DFT results

According to r2SCAN, AgBi<sub>2</sub>NaS<sub>4</sub> [P2/m] has a formation energy of -0.59 eV per atom.

At the r²SCAN, of the electrons alone, at long wavelengths level, tetragonal AuBr<sub>3</sub>Cs perovskite shows a birefringence of 1.961 and a refractive index of 3.480.

At the PBEsol level, GeLaORu [P4/nmm] shows a logarithmic mean energy of the phonons that couple of 11.1 meV, a London penetration depth without defects of 81 nm, a coherence length without defects of 186 nm, a spread of the superconducting gap over the Fermi surface of 150 % and a product of λ and the phonons' mean square energy of 161 meV².

According to r²SCAN, for the best-conducting or the mean polarisation, KNi<sub>2</sub>Te<sub>2</sub> [I4/mmm] (remark: above a zero of ε1 at 0.86 eV that is too damped to count) has an energy of the lowest plasmon for the best-conducting or the mean polarisation of 14.34 eV.

According to r²SCAN+rVV10, Ga<sub>3</sub>P<sub>3</sub>S<sub>10</sub>Se<sub>2</sub> [P1] has a density-of-states mass of the electrons of 0.96 mₑ, an electron mass in the lightest direction of 0.59 mₑ, an electron mass in the heaviest direction of 1.27 mₑ, an electrons' distance to the next band at their edge of 0.81 eV, a density-of-states mass of the holes of 1.72 mₑ and a hole mass in the lightest direction of 1.07 mₑ.

At the r2SCAN level, Cd<sub>2</sub>PdSr<sub>6</sub> [P-62m] shows a volume of 38.1 Å³ per atom.

At the HSE06 level, Y2GeI2 [R-3m] shows a calculated least direct gap of 1.02 eV and a calculated band gap with spin-orbit coupling of 0.45 eV.

At the r2SCAN level, delafossite copper(I) gallium oxide [R-3m] shows a calculated Kane energy of the transition across the least direct gap of 0.00 eV.

According to r²SCAN+D4, chalcopyrite silver selenogallate has a mean electron effective mass of 0.11 electron masses.

According to r²SCAN+rVV10, Tl2Cu2HfSe4 [C222] has a volume of 24.7 Å³ per atom.

According to r2SCAN, AgO<sub>2</sub>Sr [P3<sub>1</sub>12] has a density of 5.47 g/cm³, a cohesive energy of 4.10 eV/atom and a states at Fermi level of 0.213 per eV per atom.

According to r²SCAN, of the electrons alone, at long wavelengths, As<sub>3</sub>NaZn<sub>4</sub> [R-3m] has a refractive index of 3.472 and a birefringence of 0.654.

According to DD-r²SCANH with spin-orbit coupling, strontium yttrate (SrY<sub>2</sub>O<sub>4</sub>) [Pnma] has an excess of the least direct gap over the band gap by DD-r2SCANH of 0.00 eV.

According to r²SCAN+rVV10 with independent particles and HSE06's gap, at long wavelengths, AlO<sub>4</sub>W [C2/m] has a long-wave birefringence by independent particles of 0.435 and a long-wave refractive index by independent particles of 2.32.

At the Slack's formula on r²SCAN's elastic constants level, RhAsS [Pmn21] shows a lattice thermal conductivity at 300 K by Slack's formula of 23.4 W/(m K).

According to r²SCAN+rVV10, from the optical spectrum, InSb<sub>3</sub>Te<sub>2</sub> [P-3m1] has a plasma energy of the free electrons of 3.45 eV.